DFT results

Compound	Space group	System	Method	Remark	Result
ZnAu2Pt	#119	Co_Pt center, 1 in 8	PBEsol+DMFT	-	highest long-lived on-site d-electron moment in the paramagnetic (PM) phase 1.630 Bohr magnetons; max. d-shell μ_inst 1.836 Bohr magnetons
TiErGe	-	slab cut parallel to the (001) plane, about 8 Å thick	PBEsol+DMFT	-	highest long-lived on-site d-electron moment in the paramagnetic (PM) phase 0.364 Bohr magnetons; max. d-shell μ_inst 1.657 Bohr magnetons; quasiparticle mass enhancement 1.343
Zr2Mn2AgLiS8	#44	-	PBEsol+DMFT	not the ground state	highest long-lived on-site d-electron moment in the paramagnetic (PM) phase 4.093 Bohr magnetons; max. d-shell μ_inst 4.208 Bohr magnetons
AuCu2AlS4	I-42m	-	PBEsol+DMFT	-	highest long-lived on-site d-electron moment in the paramagnetic (PM) phase 0.020 Bohr magnetons; max. d-shell μ_inst 0.414 Bohr magnetons
MnCa3N3	#63	-	PBEsol+DMFT	-	highest long-lived on-site d-electron moment in the paramagnetic (PM) phase 2.043 Bohr magnetons; max. d-shell μ_inst 2.483 Bohr magnetons
Fe2LaSi	-	slab cut parallel to the (11-20) plane, about 8 Å thick (on the ordered crystal's own axes), with Mn for the outermost Fe	PBEsol+DMFT	-	highest long-lived on-site d-electron moment in the paramagnetic (PM) phase 2.909 Bohr magnetons; max. d-shell μ_inst 3.214 Bohr magnetons
RuMnLaP2	#119	neutral Va_La center, 25-atom cell	PBEsol+DMFT	-	highest long-lived on-site d-electron moment in the paramagnetic (PM) phase 0.741 Bohr magnetons; max. d-shell μ_inst 2.080 Bohr magnetons
NiZr4S8	#12	-	PBEsol+DMFT	-	highest long-lived on-site d-electron moment in the paramagnetic (PM) phase 0.386 Bohr magnetons; max. d-shell μ_inst 1.060 Bohr magnetons; quasiparticle mass enhancement 1.685